Simulation summary

We ran r2SCAN+SOC on holes in cubic LaAlO3 in Pm-3m and found that its thermopower S with 1e+18 carriers/cm³ at 900 K is 881 uV/K, its thermopower S with 1e+19 carriers/cm³ at 900 K is 683 uV/K, its thermopower S with 1e+20 carriers/cm³ at 900 K is 485 uV/K and its thermopower S with 1e+21 carriers/cm³ at 900 K is 290 uV/K. When holes in SnAlAgS4 in Imma, no. 74 is calculated with HSE06+SOC, the thermopower S with 1e+18 carriers/cm³ at 900 K is 792 uV/K, the thermopower S with 1e+19 carriers/cm³ at 900 K is 596 uV/K, the thermopower S with 1e+20 carriers/cm³ at 900 K is 398 uV/K and the thermopower S with 1e+21 carriers/cm³ at 900 K is 204 uV/K. When holes in C2H6BaN8O4 in C2/c is calculated with HSE06+SOC (remark: The holes are so heavy that they may hop rather than move in bands, which the calculation assumes), the thermopower S with 1e+18 carriers/cm³ at 900 K is 807 uV/K, the thermopower S with 1e+19 carriers/cm³ at 900 K is 609 uV/K, the thermopower S with 1e+20 carriers/cm³ at 900 K is 410 uV/K and the thermopower S with 1e+21 carriers/cm³ at 900 K is 212 uV/K. When holes in BiCsO2 in C2/c, no. 15 is calculated with HSE06+SOC, the thermopower S with 1e+18 carriers/cm³ at 900 K is 786 uV/K, the thermopower S with 1e+19 carriers/cm³ at 900 K is 588 uV/K, the thermopower S with 1e+20 carriers/cm³ at 900 K is 389 uV/K and the thermopower S with 1e+21 carriers/cm³ at 900 K is 191 uV/K. We ran r2SCAN+SOC on electrons in HgCd4Te5 in R3m (remark: The undoped crystal's own electrons and holes change the coefficient by 10 μV/K or more up to 10¹⁸ per cm³ at 900 K, and the second set's often at heavier doping and lower temperature too. Those values hang on the gap, and on giving electrons and holes the same relaxation time. r2SCAN usually makes a gap too narrow. HSE06 gives these bands a gap of 0.75 eV) and found that its thermopower S with 1e+18 carriers/cm³ at 900 K is -224 uV/K and its thermopower S with 1e+19 carriers/cm³ at 900 K is -140 uV/K. When holes in orthorhombic ZnSb in Pbca is calculated with r2SCAN+SOC (remark: The undoped crystal's own electrons and holes change the coefficient by 10 μV/K or more up to 10¹⁹ per cm³ at 600 K and up to 10¹⁹ at 900 K, and the second set's often at heavier doping and lower temperature too. Those values, of which some even have their sign reversed, hang on the gap, and on giving electrons and holes the same relaxation time. r2SCAN usually makes a gap too narrow. HSE06 gives these bands a gap of 0.57 eV), the thermopower S with 1e+18 carriers/cm³ at 900 K is -54 uV/K, the thermopower S with 1e+19 carriers/cm³ at 900 K is 115 uV/K and the thermopower S with 1e+20 carriers/cm³ at 900 K is 147 uV/K. We ran HSE06+SOC on holes in As5Te7I in Cm and found that its thermopower S with 1e+18 carriers/cm³ at 900 K is -195 uV/K, its thermopower S with 1e+19 carriers/cm³ at 900 K is 125 uV/K, its thermopower S with 1e+20 carriers/cm³ at 900 K is 269 uV/K and its thermopower S with 1e+21 carriers/cm³ at 900 K is 95 uV/K. We ran r2SCAN+SOC on electrons in SnNa2TeO6 in P2_1/c, no. 14 and found that its thermopower S with 1e+18 carriers/cm³ at 900 K is -546 uV/K, its thermopower S with 1e+19 carriers/cm³ at 900 K is -349 uV/K and its thermopower S with 1e+20 carriers/cm³ at 900 K is -166 uV/K. We ran HSE06+SOC on electrons in pyrostilpnite Ag3SbS3 and found that its thermopower S with 1e+18 carriers/cm³ at 900 K is -721 uV/K, its thermopower S with 1e+19 carriers/cm³ at 900 K is -523 uV/K, its thermopower S with 1e+20 carriers/cm³ at 900 K is -326 uV/K and its thermopower S with 1e+21 carriers/cm³ at 900 K is -138 uV/K. We ran HSE06+SOC on electrons in HfNi3 in R-3m and found that its thermopower S with 1e+18 carriers/cm³ at 900 K is 5 uV/K, its thermopower S with 1e+19 carriers/cm³ at 900 K is 5 uV/K, its thermopower S with 1e+20 carriers/cm³ at 900 K is 4 uV/K and its thermopower S with 1e+21 carriers/cm³ at 900 K is 0 uV/K. When electrons in In2Bi4S9 in P-3c1, no. 165 is calculated with HSE06+SOC, the thermopower S with 1e+18 carriers/cm³ at 900 K is -493 uV/K, the thermopower S with 1e+19 carriers/cm³ at 900 K is -352 uV/K, the thermopower S with 1e+20 carriers/cm³ at 900 K is -182 uV/K and the thermopower S with 1e+21 carriers/cm³ at 900 K is -73 uV/K. We ran HSE06+SOC on holes in KNO2 in Cm and found that its thermopower S with 1e+18 carriers/cm³ at 900 K is 846 uV/K, its thermopower S with 1e+19 carriers/cm³ at 900 K is 647 uV/K, its thermopower S with 1e+20 carriers/cm³ at 900 K is 449 uV/K and its thermopower S with 1e+21 carriers/cm³ at 900 K is 252 uV/K. When electrons in Lu2SrO4 in Cmcm, no. 63 is calculated with HSE06+SOC, the thermopower S with 1e+18 carriers/cm³ at 900 K is -587 uV/K, the thermopower S with 1e+19 carriers/cm³ at 900 K is -389 uV/K, the thermopower S with 1e+20 carriers/cm³ at 900 K is -200 uV/K and the thermopower S with 1e+21 carriers/cm³ at 900 K is -62 uV/K. When electrons in HfCu2Ba2S5 in C2/m, no. 12 is calculated with r2SCAN+SOC (remark: The undoped crystal's own electrons and holes change the coefficient by 10 μV/K or more up to 10¹⁹ per cm³ at 600 K and up to 10¹⁹ at 900 K, and the second set's often at heavier doping and lower temperature too. Those values hang on the gap, and on giving electrons and holes the same relaxation time. r2SCAN usually makes a gap too narrow. HSE06 gives these bands a gap of 1.07 eV), the thermopower S with 1e+18 carriers/cm³ at 900 K is -128 uV/K, the thermopower S with 1e+19 carriers/cm³ at 900 K is -229 uV/K, the thermopower S with 1e+20 carriers/cm³ at 900 K is -231 uV/K and the thermopower S with 1e+21 carriers/cm³ at 900 K is -71 uV/K. When electrons in Hg2Mg3Se5 in I-4m2, no. 119 is calculated with r2SCAN+SOC, the thermopower S with 1e+18 carriers/cm³ at 900 K is -407 uV/K, the thermopower S with 1e+19 carriers/cm³ at 900 K is -224 uV/K and the thermopower S with 1e+20 carriers/cm³ at 900 K is -82 uV/K. When holes in Pt2PdMgO6 in Cmmm, no. 65 is calculated with HSE06+SOC, the thermopower S with 1e+18 carriers/cm³ at 900 K is 746 uV/K, the thermopower S with 1e+19 carriers/cm³ at 900 K is 548 uV/K, the thermopower S with 1e+20 carriers/cm³ at 900 K is 349 uV/K and the thermopower S with 1e+21 carriers/cm³ at 900 K is 148 uV/K.